{"formula": "SnPtTe₄", "sg": "C2/m", "xc": "PBEsol", "shortest interatomic distance d_min [angstrom]": 2.713}
{"formula": "InGaAs₂", "sg": "C2", "xc": "PBE", "shortest interatomic distance d_min [angstrom]": 2.503}
{"formula": "SnPbSi4Ge6", "sg": "Cm", "xc": "PBEsol", "shortest interatomic distance d_min [angstrom]": 2.388}
{"formula": "B1 lithium chloride(001) slab", "case": "7.7 Å film", "xc": "PBEsol", "remark": "doubtful", "shortest interatomic distance d_min [angstrom]": 2.441}
{"formula": "LuTaO₄ (lutetium orthotantalate)", "sg": "Pc", "xc": "LDA", "shortest interatomic distance d_min [angstrom]": 1.886}
{"formula": "YScO₃ (yttrium orthoscandate)", "sg": "P2₁/m", "xc": "r²SCAN", "shortest interatomic distance d_min [angstrom]": 2.015}
{"formula": "Au₉HgSn₂", "sg": "C2", "xc": "PBE", "shortest interatomic distance d_min [angstrom]": 2.906}
{"formula": "ZrGeSi", "sg": "C2/c", "xc": "PBEsol", "shortest interatomic distance d_min [angstrom]": 2.657}
{"formula": "CuNbO3", "sg": "C2/m", "xc": "PBE", "shortest interatomic distance d_min [angstrom]": 1.855}
{"formula": "MnReGe₂", "sg": "P2₁", "xc": "PBEsol", "shortest interatomic distance d_min [angstrom]": 2.384}
{"formula": "Na₂TeO₃ (sodium tellurate(IV))", "sg": "Pma2", "case": "(100) facet, 21.2 Å film", "xc": "r²SCAN", "remark": "doubtful", "shortest interatomic distance d_min [angstrom]": 1.884}
{"formula": "Ni2GeSi", "sg": "P21/m", "xc": "LDA", "shortest interatomic distance d_min [angstrom]": 2.241}